Simulation summary

- A15 Mo₃Ge [Pm3̄n]: r²SCAN calculated density 9.96 g/cc, E_hull (compound itself excluded from the hull) -86 meV atom⁻¹, cohesive energy of the solid 5.34 eV/atom, total DOS at the Fermi energy 0.46 per eV per atom [experiment: density 9.7 g/cm³ (cubic)]
- Po₂TeSe₆ [C2/m]: r2SCAN+D4 calculated density 6.38 g/cc, E_hull (compound itself excluded from the hull) -36 meV atom⁻¹